Relaxed structures from a DFT study of Mn on Y's site in Y2O3 (Ia-3)

They can include metastable forms and reference structures, such as a clean host or a free molecule. Learned potentials proposed many of the starting structures, and made any amorphous part.

A periodic cell (MnO96Y63, charge -1, net moment 5 μB), relaxed in HSE06:
160
Lattice="0 -10.6089 -10.6089 -10.6089 10.6089 0 10.6089 0 -10.6089" pbc="T T T"
O 6.797 -6.685 -20.176
O 9.567 -9.117 -19.838
O 1.381 -1.035 -19.738
Y 7.606 -5.306 -18.566
Y -2.295 -0.008 -18.571
Y 5.298 -2.657 -18.218
Y -0.001 2.652 -18.215
O 9.229 -6.347 -17.406
O 3.919 -4.262 -17.405
O 1.38 1.045 -17.403
O 6.349 -6.794 -17.296
O 1.033 -3.817 -17.291
O -1.043 -1.491 -17.3
O 6.794 -3.925 -16.96
O 3.81 -1.383 -16.958
O -1.489 1.382 -16.959
Y 5.307 -10.606 -15.917
Y 7.961 -7.599 -15.906
Y 5.305 -5.305 -15.914
Y 2.648 -3.01 -15.922
Y -2.647 -2.303 -15.921
Y 0 0 -15.914
Y 5.302 -0.003 -15.911
Y 2.648 2.303 -15.907
O 3.815 -6.684 -14.869
O -1.491 -3.923 -14.867
O 9.128 -3.923 -14.879
O 1.489 -1.382 -14.869
O -3.81 1.383 -14.871
O 4.26 -3.815 -14.532
O -4.256 -1.485 -14.537
O 6.348 -1.494 -14.531
O 1.043 1.491 -14.528
O -1.033 3.817 -14.538
O 3.927 -9.561 -14.429
O 6.69 -6.347 -14.423
O 1.38 -4.262 -14.422
O -1.38 -1.045 -14.425
O 3.922 1.044 -14.42
Y 5.312 -7.952 -13.611
Y 0.002 -2.652 -13.613
Y -2.303 -5.304 -13.263
Y 3.004 -5.303 -13.262
Y -2.997 0.005 -13.258
Y 2.295 0.008 -13.257
Y 7.608 -0.007 -13.257
Y -2.268 5.301 -13.222
Y 0 -7.957 -12.913
Y -5.305 -2.651 -12.917
Y 5.313 -2.657 -12.904
Y 0.004 2.693 -12.878
O 1.38 -6.346 -12.099
O -3.918 -4.257 -12.101
O 6.681 -4.271 -12.097
O -6.679 -1.04 -12.107
O 3.922 -1.045 -12.099
O -1.381 1.035 -12.091
O 1.392 4.256 -12.11
O 4.257 -6.796 -11.991
O -1.041 -3.815 -11.99
O 1.042 -1.492 -11.99
O -4.259 1.492 -11.99
O 6.35 1.489 -11.99
O 4.269 3.823 -11.991
O -1.048 6.805 -12.002
O 1.491 -9.222 -11.657
O -1.49 -6.684 -11.651
O 3.812 -3.924 -11.652
O -3.811 -1.38 -11.653
O 6.796 -1.386 -11.652
O -1.5 3.913 -11.658
O 1.487 1.377 -11.643
Y 2.653 -7.608 -10.61
Y 0 -5.304 -10.61
Y -2.653 -3.001 -10.61
Y -7.974 -2.323 -10.608
Y 2.653 -2.301 -10.611
Y -5.304 0 -10.61
Y -0.003 0.004 -10.609
Y 5.305 0 -10.61
Y -2.635 2.323 -10.611
Y 7.957 2.301 -10.609
Y 2.612 3.036 -10.606
Y -5.3 5.304 -10.606
Mn 0 5.304 -10.61
Y -2.612 7.573 -10.613
O 1.49 -3.925 -9.568
O -1.491 -1.387 -9.562
O -6.797 1.38 -9.566
O 3.813 1.386 -9.567
O -3.828 3.918 -9.559
O 1.501 6.696 -9.562
O -1.487 9.232 -9.576
O 1.041 -6.794 -9.23
O -4.257 -3.813 -9.228
O -6.349 -1.492 -9.23
O 4.259 -1.489 -9.23
O -1.05 1.477 -9.224
O 1.048 3.804 -9.218
O -4.269 6.786 -9.229
O -1.38 -4.263 -9.12
O 1.381 -1.048 -9.118
O -3.93 1.04 -9.113
O 6.687 1.045 -9.121
O -6.691 4.257 -9.119
O 3.928 4.271 -9.123
O -1.392 6.353 -9.11
Y 0 -2.652 -8.307
Y -5.303 2.651 -8.303
Y 5.297 2.657 -8.315
Y -0.003 7.916 -8.341
Y 2.303 -5.305 -7.957
Y -7.612 -0.005 -7.961
Y -2.307 0.001 -7.956
Y 3.001 0.007 -7.962
Y -2.982 5.306 -7.974
Y 2.269 5.308 -7.998
Y 0.001 2.669 -7.628
Y -5.299 7.953 -7.613
O -3.927 -1.048 -6.79
O 1.38 1.045 -6.798
O -1.386 4.254 -6.782
O -6.685 6.348 -6.798
O -3.921 9.565 -6.799
O 1.047 -3.814 -6.692
O -1.044 -1.493 -6.685
O -6.352 1.485 -6.682
O 4.261 1.494 -6.688
O -4.264 3.807 -6.68
O 3.819 -1.377 -6.353
O -9.117 3.923 -6.353
O -3.812 6.684 -6.351
O -1.497 1.375 -6.346
O 1.481 3.923 -6.34
Y 0.001 -5.301 -5.301
Y -2.648 -2.308 -5.3
Y 0 0 -5.305
Y 2.648 2.308 -5.311
Y -2.654 2.998 -5.306
Y -5.304 5.304 -5.305
Y -0.001 5.301 -5.309
Y -7.955 7.611 -5.304
O 1.497 -1.375 -4.265
O -3.819 1.377 -4.257
O -6.797 3.925 -4.26
O 1.044 1.493 -3.925
O -1.047 3.814 -3.919
O -6.345 6.802 -3.931
O -1.38 -1.045 -3.813
O -3.924 4.261 -3.812
O -9.223 6.355 -3.828
Y -0.001 -2.669 -2.983
Y -5.31 2.656 -2.998
Y 2.307 -0.001 -2.655
Y -7.627 5.303 -2.636
O -1.381 1.048 -1.492
O -9.559 9.132 -1.387
O -6.781 6.691 -1.051
Y -5.309 5.305 -0.004
Y -10.605 10.605 -0.002
